First-principles data

europium ruthenium arsenide EuRuAs (P4/nmm)
functional: r2SCAN+D3(BJ)
magnetization M: 2.5 μB/atom

CdI3 (C2), +2.4% biaxial strain in the (100) plane
functional: mBEEF
photon energy at which the absorption coefficient reaches 10 μm⁻¹: 2.602 eV
reflectance at 589 nm: 18.22 %
index of refraction n for 589 nm light: 2.490
k (589 nm): 0.000
index of refraction n for 193 nm light: 2.111
k (193 nm): 0.529